Simulation summary

CHCHC(a) → CCHC(a) + H(a) on the Rh(211) facet; r2SCAN+rVV10//rev-vdW-DF2 (remark: not checked against measurements; the slab's lower magnetic state isn't used); energy of reaction with all species adsorbed separately 0.32 eV
bare Co(0001), reaction Mo(MeCp)(CO)2(NO) → C8H6MoNO3* + H* (by C-H scission; Mo(MeCp)(CO)2(NO) = dicarbonyl(methylcyclopentadienyl)(nitrosyl)molybdenum), 0.84 nm² cell; r2SCAN+rVV10 (remark: not checked against measurements; other bonds change too); reaction energy with the products still adsorbed, referenced to the separated reactants -2.23 eV
amorphous ZrO2, reaction Zr-O + H2 → Zr-H + H-O of one molecule with one Zr-O bond, mean over 3 typical bonds; r2SCAN+rVV10 (remark: this method missed its lab check on reaction energies; a learned potential made the glass; the search is unsure in glasses with a metal; at some sites the attacked bond doesn't fully break); ΔE_rxn (vs. free molecule + empty glass, negative = favourable) 1.45 eV
CH3F(a) → CH3(a) + F(a) on CoSi(100)-Co/Si; rev-vdW-DF2 (remark: not checked against measurements); energy of reaction with all species adsorbed separately -1.73 eV
the reaction CH2C* → CH2* + C* on Al/Ir-terminated IrAl(110); optB88-vdW//rev-vdW-DF2 (remark: not checked against measurements); energy of reaction with all species adsorbed separately 1.16 eV
decomposition of surface-bound SiC into carbon and Si adatoms on Ir(111); rev-vdW-DF2 (remark: not checked against measurements); energy of reaction with all species adsorbed separately -0.57 eV
SiClOC(CH3)(CHC(CH3)(O))* → SiOC(CH3)(CHC(CH3)(O))* + Cl* on the Si-terminated (011) surface of MnP-type RhSi (b < a < c); optB88-vdW//rev-vdW-DF2 (remark: not checked against measurements); energy of reaction with all species adsorbed separately 0.43 eV
the reaction TaCp(CO)* → Ta(CO)* + (Cp)* on Al-terminated Al3Ta(110); rev-vdW-DF2 (remark: this method puts whole depositions too far uphill); energy of reaction with all species adsorbed separately 1.98 eV
amorphous Si3N4 with 4.3 NH2 and 4.3 NH per nm², reaction [C5H7O2]* + WCl5 → Cl* + [C5H7O2]WCl4 at a full inhibitor layer of acetylacetone (enol) (bound by Hacac + NH2* → C5H7O2* + NH3; 3.4 per nm²), 1.16 nm² cell; rev-vdW-DF2//r2SCAN+rVV10 (remark: not checked against measurements; its edge-sharing tetrahedra may be unusually reactive; one patch of a glass that a learned potential made; the slab has a lower form); reaction energy with the products still adsorbed, referenced to the separated reactants 0.09 eV; overall reaction energy, separated reactants to separated products -0.99 eV
the reaction CHCHCH* → CHCHC* + H* on N/Ti-terminated TiN(100); RPBE//rev-vdW-DF2 (remark: not checked against measurements); energy of reaction with all species adsorbed separately 0.98 eV
amorphous Al2O3 surface bearing 7.2 OH groups per nm², reaction [C3H7O]* + MoCl5 → Cl* + [C3H7O]MoCl4 at a full inhibitor layer of isopropanol (bound by iPrOH + OH* → C3H7O* + H2O; 3.6 per nm²), less one molecule per cell,, 1.11 nm² cell; optB88-vdW//r2SCAN+rVV10 (remark: not checked against measurements; one patch of a glass that a learned potential made; the slab has a lower form); reaction energy with the products still adsorbed, referenced to the separated reactants -1.56 eV; overall reaction energy, separated reactants to separated products -0.44 eV
loss of a C atom from CC(C)O* to the Mo(321) surface, leaving CCO* + C*; RPBE//rev-vdW-DF2 (remark: not checked against measurements); energy of reaction with all species adsorbed separately -0.34 eV
CCCHCC(a) → CCCCC(a) + H(a) on CoAl(110)-Al/Co; RPBE//rev-vdW-DF2 (remark: not checked against measurements); energy of reaction with all species adsorbed separately 0.85 eV
clean W(110), reaction [S]* + Hf(MeCp)2Me(OMe) → Me* + [S]Hf(MeCp)2(OMe)* (Hf(MeCp)2Me(OMe) = methoxo(methyl)bis(methylcyclopentadienyl)hafnium) at a full inhibitor layer of butanethiol (bound by BuSH → C4H9* + S* + ½ H2; 2.7 per nm²), 1.48 nm² cell; r2SCAN+rVV10 (remark: not checked against measurements); reaction energy with the products still adsorbed, referenced to the separated reactants 0.58 eV; overall reaction energy, separated reactants to separated products 3.86 eV
reaction Rh(acac)(CO)* → Rh(CO)* + acac* on Al/Rh-terminated RhAl(110), acac: acetylacetonate; r2SCAN+rVV10//rev-vdW-DF2 (remark: this method puts whole depositions too far uphill); energy of reaction with all species adsorbed separately 0.38 eV
amorphous MoO3 with 4.1 × 10¹⁴ OH/cm² (model of Mo native oxide), reaction O-H* + HfCl4 → O-HfCl3* + HCl at a full inhibitor layer of acetic acid (bound by AcOH + OH* → C2H3O2* + H2O; 4.1 per nm²), less one molecule per cell,, 1.46 nm² cell; HSE06-D3(BJ)//r2SCAN+rVV10 (remark: not checked against measurements; a structure isn't fully relaxed; one patch of a glass that a learned potential made; the reference layer relaxed to a lower form); overall reaction energy, separated reactants to separated products -0.88 eV
the reaction SiCl2N(CH3)2* → N(CH3)2* + SiCl2* on Si-terminated TiSi(210) (axes b < c < a); rev-vdW-DF2 (remark: not checked against measurements); energy of reaction with all species adsorbed separately 0.37 eV
reaction Ru(chd)(CO)* → Ru(chd)* + CO* on Ru(0001), chd: 1,3-cyclohexadiene; r2SCAN+rVV10//rev-vdW-DF2 (remark: this method puts whole depositions too far uphill); energy of reaction with all species adsorbed separately 0.17 eV
hydrogenated amorphous Si network (H12Si108) in which 10% of the atoms are H, reaction Si-H + HF → Si-F + H2 of one molecule with one Si-H bond, at one 1.5 Å bond picked as typical, with the attacked Si bonded to H at 1.50, Si at 2.35, Si at 2.36 and Si at 2.36 Å, and the leaving H to 1 Si; r2SCAN+rVV10 (remark: this method missed its lab check on reaction energies; a learned potential made the glass; some cells of the glass have a lower form); E_products − E_reactants (free molecule and empty glass as reactants, byproduct removed to the gas phase) -0.99 eV
Cl-covered Ge(001)-2×1, reaction SiCl2(g) + Cl* → SiCl3* (insertion in a surface bond) at a surface Sn atom next to Ge, 2.56 nm² cell; ωB97M-V//r2SCAN+rVV10 (remark: not checked against measurements); overall reaction energy, from the separated reactants to the product -2.02 eV
the reaction SiH2N(CH3)2* → N(CH3)2* + SiH2* on Si-terminated Mo3Si(110); r2SCAN+rVV10//rev-vdW-DF2 (remark: not checked against measurements); energy of reaction with all species adsorbed separately 0.33 eV
the reaction COH* → CO* + H* on Ni/Si-terminated NiSi(111); rev-vdW-DF2 (remark: not checked against measurements); energy of reaction with all species adsorbed separately -0.89 eV
reaction Al(CH3)2(Cp)* → Al(CH3)2* + (Cp)* on Al-terminated RuAl(100); rev-vdW-DF2 (remark: this method puts whole depositions too far uphill); energy of reaction with all species adsorbed separately 0.15 eV
IrF2* + H* → IrF* + HF* on the Si-terminated IrSi(011) surface (b < a < c); RPBE//rev-vdW-DF2 (remark: this method puts whole depositions too far uphill); energy of reaction with all species adsorbed separately -0.28 eV